First-principles data

With DFT-r2SCAN, we obtain for Nb at the Σ5 (310)[001] symmetric tilt grain boundary in fcc Ir (substituting for Ir 0.6 Å from the boundary plane, one solute atom per 0.94 nm²) (remark: this method missed its lab check) a solute segregation energy, referenced to a substitutional site in bulk Ir (negative values favour segregation) of 0.48 eV.